Simulation summary

CoPd (Pmma), -3% (001) biaxial strain | rMS-RPBEl | magnetization M: 1.16 μB/atom; vs lab value: unstrained CoPd (phase not stated): saturation moment per atom = 1.16 μB
LaAlTa2O8 (I-4) | HSE06+BSE (remark: doubtful) | Eb^exc of the direct-exciton ground state: 0.687 eV | E_opt (first bright exciton): 4.166 eV | index of refraction at 589 nm (excitons included): 2.196
SrMg5Bi4 (P-3m1) | DFT (r2SCAN) | volume per atom: 29.9 Å³ per atom
germanium antimonide (GeSb) (R3m), using the SiSb cell parameters | rVV10 | elastic stiffness c33: 42.46 GPa | elastic stiffness c44: 12.57 GPa | Poisson's ratio (Hill): 0.286